Calculated properties

[GGA-PBEsol] 3C-SiC (space group F-43m, cubic), substitutional Zr on the C site (ZrC), neutral, Zr relaxed off-center, resembling a vacancy-interstitial pair (remark: from a small supercell, whose images affect the defect strongly): distance from Zr to C (the 3 nearest C among the neighbors of Zr and of its starting site) = 2.36 Å, stretching force constant between Zr and C (the 3 nearest C among the neighbors of Zr and of its starting site) = 6.0 eV/Å², distance from Zr to Si (the 3 nearest Si among the neighbors of Zr and of its starting site) = 2.37 Å, stretching force constant between Zr and Si (the 3 nearest Si among the neighbors of Zr and of its starting site) = 14.7 eV/Å², distance from Zr to Si (the 4th nearest Si among the neighbors of Zr and of its starting site) = 2.75 Å, stretching force constant between Zr and Si (the 4th nearest Si among the neighbors of Zr and of its starting site) = 4.9 eV/Å²
[r2SCAN+rVV10] (0001) face of low quartz (α-SiO2), terminated by geminal silanols at 9.7 per nm², C atom (in C3H9Si; bonded to 3 H and Si; one of 3 alike) of the adsorbed product of the step O-H* + SiMe3(NMe2) → O-SiMe3* + HNMe2, at a coverage of 0.70/nm² (remark: the product may have lower forms): bond length C-H = 1.09 Å, bond length C-Si = 1.86 Å, height above the adsorbate-free surface's top heavy atom = 2.2 Å
[LDA] ZrO2 in the tetragonal P42/nmc structure with Er replacing 6.25% of the cations, charge-balanced by vacancies on 1.56% of the O sites, ε_xx = ε_yy = 0% referred to the polar phase's (001) plane, this phase's own lowest-energy orientation, one SQS realization, Zr30Er2O63 (remark: the same calculation in r2SCAN+rVV10 missed its lab check): mean static permittivity (at fixed strain) = 40.6, static permittivity normal to the film (at fixed strain, with its fourfold axis in the film's plane) = 50.3, lowest principal static permittivity (at fixed strain) = 21.6, middle principal static permittivity (at fixed strain) = 47.1, highest principal static permittivity (at fixed strain) = 53.2
[RPBE ΔSCF on r2SCAN+rVV10 geometries] bare RuAl (110) substrate, O atom (in CHO2; bonded to H and C) of reacted HCOOH (split into CHO2 (on Al and Ru) and H (on Ru)), at a coverage of 1.00/nm² (remark: its lab check passed, but had no case like this; other products may be lower): core-level O 1s binding energy (from the Fermi level, calibrated to one measured line) = 532.77 eV
[r²SCAN] amorphous InGaZnO4 of low density (5.53 g/cm³), O atom (bonded to 2 Ga and 1 Zn; 3.85 Å from the defect) at interstitial H (charge -1; as a hydroxyl; nearest metals Ga at 2.4 Å, In at 2.6 Å, In at 2.7 Å, Ga at 2.7 Å and Ga at 2.9 Å) (remark: such values missed their lab check; a learned potential made the glass; metals trap two of the electrons, and in HSE06 such forms are almost never as stable as charge +1): quadrupole coupling C_Q of ¹⁷O = 6.03 MHz, field-gradient asymmetry η = 0.04
[r2SCAN+rVV10] wurtzite AlN with Sc on 8.33% of the cation sites, (0001) film at -2% biaxial strain, one quasi-random Al44Sc4N48 cell (remark: not checked against measurements): static permittivity perpendicular to c (at fixed strain) = 7.93, static permittivity along c (at fixed strain) = 9.46
[a collision-limit estimate on PBE0-D3(BJ)] gas-phase reaction SeCl(hmds) → SeCl + hmds, hmds: bis(trimethylsilyl)amido (remark: not checked against measurements): log10 of an upper bound on the high-pressure rate constant in s⁻¹ (200 °C) = -10.8, log10 of an upper bound on the high-pressure rate constant in s⁻¹ (300 °C) = -5.5, log10 of an upper bound on the high-pressure rate constant in s⁻¹ (400 °C) = -1.8
[LDA] monoclinic (P21/c) Hf0.5Zr0.5O2 with Ba on 3.12% of the cation sites and compensating vacancies on 1.56% of the O sites, clamped to the polar phase's (111) plane at +1% biaxial strain, in its own lowest orientation, one quasi-random Zr16Hf15BaO63 cell (remark: not checked against measurements): mean static permittivity (at fixed strain) = 19.8, static permittivity normal to the film (at fixed strain, with its long axis at about 55° to the film's normal, its twofold axis at about 55° to the film's normal and the normal within its obtuse angle) = 21.1, mean optical permittivity = 5.32, lowest principal static permittivity (at fixed strain) = 17.5, middle principal static permittivity (at fixed strain) = 20.3, highest principal static permittivity (at fixed strain) = 21.5
[PBE0-D3(BJ)] gaseous SiBr3I: Si-Br distance = 2.20 Å, Si-I distance = 2.42 Å
[r2SCAN+rVV10] clean Ge(001)-(2×1) apart from the reaction site, reaction BH* → B* + H* (decomposition of an adsorbed fragment; the group's H moves to a surface Ge atom that is two bonds from its site) bridging the two atoms of one dimer (Ge and Ge), in-plane supercell area 2.56 nm² (remark: not checked against measurements): reaction energy = 0.35 eV
[r²SCAN] a-InGaZnO (In:Ga:Zn = 1:3:2), O atom (bonded to 3 Ga; 2.73 Å from the defect) at an O vacancy holding one H (charge -1; as H on metal; the missing O was bonded to 1 In, 1 Ga and 1 Zn; nearest metals Zn at 1.8 Å, In at 2.3 Å, Ga at 2.8 Å, Zn at 3.2 Å and Ga at 3.5 Å) (remark: such values missed their lab check; a learned potential made the glass; metals trap two of the electrons, and in HSE06 such forms are almost never as stable as charge +1; includes a lasting rearrangement of the glass): quadrupole coupling C_Q of ¹⁷O = 5.86 MHz, field-gradient asymmetry η = 0.10
[LDA on PBEsol geometries] RuSi (space group Pm-3m, cubic), Si randomly substituted for Ru, c = 6.1/100 per lattice site, or 12% relative to Ru sites only (remark: many defects may have changed form on relaxing; not fully relaxed): density of states at the Fermi level = 0.24 states/(eV atom)
[RPBE//rev-vdW-DF2] MoNI2* → MoNI* + I* on the Mo/N-terminated β-Mo2N(001) surface (remark: the saddle has no imaginary mode on a rigid slab): activation barrier from the adsorbed reactant = 0.03 eV
[HSE06 on r2SCAN geometries] a-InGaZnO (In:Ga:Zn = 1:2:1), O atom (bonded to 2 Ga and 1 Zn at 1.85 to 1.91 Å), defect-free, melt-quenched sample 4 (remark: such values missed their lab check; a learned potential made the glass): quadrupole coupling C_Q of ¹⁷O = 6.09 MHz
[LAK ΔSCF on r2SCAN geometries] monoclinic HfO2(010) slab contacted on both sides by TiN(001), O atom (bonded to 3 Hf at 2.07 to 2.16 Å; 2.0 Å from the defect's centre; 3.6 Å into the monoclinic HfO2(010) from the electrode's outer plane) at an O vacancy (2.0 Å into the monoclinic HfO2(010) from the electrode's outer plane) in a stack (remark: atoms' shifts narrowly missed their lab check; one small model of the interface; the stack has a lower, rebuilt form; the oxide's binding energies are probably too high): core-level O 1s binding energy (from the Fermi level, calibrated to one measured line) = 531.02 eV
[scalar-relativistic Hartree-Fock] isolated Cr⁰–Rb⁰ atom pair, for the lowest-energy unrestricted determinant found (remark: unlike r2SCAN's): net number of unpaired spins (1.2 Å apart) = 5, net number of unpaired spins (1.3 Å apart) = 5, net number of unpaired spins (1.4 Å apart) = 5
[r2SCAN on r2SCAN+rVV10 geometries] a free-standing (110) film of 4 cation layers cut from anatase (I41/amd) TiO2, bare (remark: not checked against measurements; these methods wrongly put other TiO2 phases below rutile): energy relative to the bulk rutile (P42/mnm) phase = 888.9 meV per cation, energy of the crystal that it was cut from relative to the bulk rutile (P42/mnm) phase = -42.5 meV per cation
[r²SCAN] amorphous In-Zn-O with In:Zn = 1:5, 11 O atoms (those within 4 Å of the defect) at interstitial H (charge -1; as H on metal; nearest metals Zn at 1.7 Å, Zn at 1.7 Å, In at 2.7 Å, In at 3.0 Å and Zn at 3.0 Å) (remark: not checked against measurements; a learned potential made the glass; usually not the lowest form at this charge; without the cell's charged background, about 0.2 eV higher per unit of positive charge): mean initial-state O 1s binding-energy shift (relative to the same atoms without the defect) = -0.01 eV
[DD-r2SCAN] monoclinic HfO2 (space group P21/c), interstitial F, net spin 1 μB at charge 0 and 0 μB at charge -1, in a metastable form at charge 0: mass-weighted displacement ΔQ between the charge states (0/-1) = 3.61 amu^½ Å, largest displacement of an atom between the charge states (0/-1) = 0.25 Å
[RPBE//rev-vdW-DF2] CH2CCH2 on Ru(0001) (remark: the same calculation in rev-vdW-DF2 missed its lab check): adsorption energy (negative if bound) = -1.46 eV, formation energy (against CH4(g) and H2(g)) = 3.38 eV
[PBE0-D3(BJ)//ωB97X-D3(BJ)] PBr3⁺ + O + 2e⁻ channel in electron ionization of gaseous POBr3 (remark: not checked against measurements): thermochemical threshold energy at 0 K = 14.18 eV
[r2SCAN+rVV10] RuCp2 adsorbed on TiN(111), with a full layer of NH in the places of the next N, molecular adsorbate, areal density 1.08 nm⁻² (remark: an idealized termination): deformation energy of the surface = 0.03 eV, deformation energy of the adsorbate = 0.00 eV, interaction energy of the deformed adsorbate and surface = -0.65 eV, nonlocal dispersion term of the adsorption energy = -0.48 eV
[r2SCAN+rVV10] free-standing (111) slab of polar orthorhombic (Pca21) Hf0.5Zr0.5O2 with 3 cation layers, polar axis: c, ordering: alternate Hf/Zr planes, supercell: 1×2, O²⁻ transferred from negative to positive face: 1 per 91 Å² (remark: not checked against measurements; the k-mesh can miss a band edge): ionisation energy (polarization's positive face) = 7.06 eV, ionisation energy (polarization's negative face) = 6.90 eV, electron affinity (polarization's positive face) = 2.81 eV, electron affinity (polarization's negative face) = 2.65 eV, calculated band gap (counting any surface states) = 4.25 eV
[LDA] polar orthorhombic (Pca21) ZrO2 with N on 3.12% of the anion sites and compensating vacancies on 1.56% of the O sites, stress-free, Zr32O61N2 cell, uniform polarization reversal with the polar and spacer layers swapping roles (remark: the same calculation in r2SCAN+rVV10 missed its lab check; real films switch at far lower fields): intrinsic coercive field from the path's steepest slope (forward) = 11.4 MV/cm, intrinsic coercive field from the path's steepest slope (backward) = 6.9 MV/cm